Calculated properties

| Formula | Symmetry | Case | Theory | E_f [eV/atom] | experiment |
|---|---|---|---|---|---|
| MgRbF₃ | #194 | - | r2SCAN | -3.46 | - |
| tetrarooseveltite (BiAsO₄) | - | - | r2SCAN | -1.43 | BiAsO4 (phase not stated): formation enthalpy = -795.21 kJ/mol (298.15 K) |
| Zr₂KS₂ | #166 | without spin polarization | r2SCAN | -1.35 | - |
| SnAu₅ | #189 | - | r2SCAN | 0.00 | SnAu5 (ζ′, hcp, R32): formation enthalpy = -34.8 kJ/mol |
| RhHF₄ | #14 | - | r2SCAN | -1.74 | - |
| Pr2Co2Si2Cl | P-4m2 | - | r2SCAN | -1.05 | - |
| wurtzite AlAs | - | - | HSE06+D3 | -0.54 | AlAs (zincblende, F-43m): formation enthalpy = -116.3 kJ/mol (300 K) |
| IrBaB₂ | #38 | - | r2SCAN | -0.25 | - |
| Zn2TaN3 | P-3m1 | - | HSE06+D3 | -0.50 | - |
| Ga₂Ni₄Sr₆O₁₇ | #174 | - | r²SCAN+U | -2.09 | - |
| AlRu₂Sr₂ | #64 | - | r2SCAN | -0.05 | - |
| MoInN₂ | #187 | - | r2SCAN | -0.25 | - |
| CaLiH₃ | #140 | - | r2SCAN | -0.56 | - |
| LuBa₂LiSi₂ | #26 | - | r²SCAN+rVV10 | -0.49 | - |
| Fe₂TbSi₂ | #139 | without spin polarization | r2SCAN | -0.50 | - |
| hexagonal TaSi₂ | - | - | r2SCAN | -0.46 | formation enthalpy = -119.2 kJ/mol (298 K) |
| CoAl12 | I4/mmm | - | r2SCAN | -0.07 | - |
| Bi₃ThLa₂ | #139 | - | r²SCAN+rVV10 | -1.14 | - |
| HgSO₄ | #31 | - | HSE06+D3 | -1.12 | formation enthalpy = -707.5 kJ/mol, or -1.222 eV/atom (298 K) |
| Rh₃SrB₂ | #191 | - | PBE | -0.54 | - |
| Ca2ErH3 | P3m1 | - | r2SCAN | -0.50 | - |
| SrAs₄ | #92 | - | r2SCAN | -0.50 | - |
| AlHF₂ | #9 | - | r²SCAN+rVV10 | -2.60 | - |
| Co₃P₄ | #12 | - | r2SCAN | -0.43 | - |